[PBE] MoS2, sheet (remark: without LO-TO splitting): top zone-centre optical mode = 462 cm^-1
[AM05] HfZrGe2O8 (space group #82) (remark: doubtful: it includes the strain energy of another functional's geometry): formation energy from the elements = -2.58 eV per atom
[GW (G₀W₀@PBEsol)] ZrTi3O8 (space group #115), biaxial ε_∥ = -3.6%, (110) plane: theoretical bandgap energy = 3.53 eV
[PBEsol+D3] Zn2SeTe (space group P3m1), +3% biaxial strain in the (0001) plane: V/N = 26.3 Å^3/atom